Simulation summary

(100)-oriented Tl₂PtCl₅Br surface [I4mm, no. 107], t_film = 13.8 Å; r2SCAN+rVV10; VBM depth below vacuum 7.11 eV
RbY2TlS4 [P-6m2], (11-20) surface, 4.0 Å film; DFT-r2SCAN; VBM depth below vacuum 5.53 eV
(11-20)-oriented SrTiSb₂ surface [R-3m, no. 166], t_film = 8.2 Å; WC; VBM depth below vacuum 3.43 eV
AlGeTe₃ [P-31m, no. 162], 2D slab, 2-layer; PBEsol+D3(BJ); VBM depth below vacuum 5.17 eV
TiS₃ [Cmcm, no. 63], 2D slab, 3-layer; revTPSS; VBM depth below vacuum 5.28 eV
(100)-oriented Pb₂SnS₃ surface [Imm2, no. 44], t_film = 8.3 Å; sX-LDA; VBM depth below vacuum 4.96 eV
(100)-oriented In₄S₃Se₃ surface [C2, no. 5], t_film = 19.6 Å; DFT-HSE06; VBM depth below vacuum 6.39 eV
Cs2PdI2Cl4 [I4/mmm], (100) surface, 4.0 Å film; HISS; VBM depth below vacuum 7.47 eV
(010)-oriented SrHOBr surface [C2/m, no. 12], t_film = 10.6 Å; DFT-HSE06; VBM depth below vacuum 6.78 eV
MoSeTe [P6₃mc, no. 186], 2D slab, 1 ML; rev-vdW-DF2 (remark: doubtful); VBM depth below vacuum 4.99 eV
SnGeSe₄ [P2/m, no. 10], 2D slab, 2-layer; r2SCAN+D3(BJ); VBM depth below vacuum 6.05 eV
AgCuAl2Te4 [I-42m], (100) surface, 9.1 Å film; N12; VBM depth below vacuum 4.75 eV
(110)-oriented GaAl₄N₅ surface [I4/m, no. 87], t_film = 13.7 Å; DFT-PBEsol; VBM depth below vacuum 5.20 eV
(101)-oriented Rb₂Hg₂SnI₄ surface [I4/mmm, no. 139], t_film = 18.8 Å; DFT-HSE06; VBM depth below vacuum 4.72 eV
(100)-oriented CsNaHgTe₂ surface [I-4m2, no. 119], t_film = 9.5 Å; DFT-PBEsol; VBM depth below vacuum 4.13 eV
Pb2ZnO2Cl2 [C2/m], sheet, 1 layer; r2SCAN+rVV10; VBM depth below vacuum 6.08 eV